When the band of the rock of CH2 bonded to C and O (the highest in wavenumber of 3 such; one mode per cell) at the reacting site after the step O-HfCl3* + glycol → O-HfCl2(OCH2CH2OH)* + HCl (earlier: HfCl4 binds at O-H and loses Cl as HCl) on α-cristobalite SiO2(101) with 4.9 single silanols per nm² (1.6 nm² cell) is calculated with PBEsol (remark: not checked against measurements; another conformer than in r2SCAN+rVV10; the product may have lower forms), the IR intensity per cell with the field normal to the surface is 6.6 km/mol.